Calculated properties

Task: estimate the r2SCAN meta-GGA result for Mg4ZrNb3N8 (R-3m, rhombohedral).
Answer: quadrupole coupling size (Nb) 22.7 MHz and highest NQR line (Nb) 3.68 MHz

Task: estimate the r2SCAN meta-GGA result for Ba2Pd4InGe3 (P-4m2, tetragonal).
Answer: unscreened plasma energy of free electrons 4.10 eV, least unscreened plasma energy over polarisations 3.14 eV, lowest plasmon 11.86 eV, plasmonic quality −ε1/ε2 at 633 nm 0.73, sunlight absorbed by an opaque piece 36 % and daylight through a 10 nm film 41 %

Task: estimate the r2SCAN meta-GGA result for Ca2Ag3ZnAl4 (P-4m2, tetragonal).
Answer: mean Bader charge (Ca) 1.41 e, mean Bader charge (Ag) -1.87 e, mean Bader charge (Zn) -0.80 e and mean Bader charge (Al) 0.90 e

Q: What does r2SCAN meta-GGA give for Ca3Pd2Ge3 (Cmcm, orthorhombic)?
A: The absorption of a small sphere in water (400 to 700 nm) is 21 μm²/μm³ and the absorption of a small sphere in water (700 to 1350 nm) is 9.4 μm²/μm³.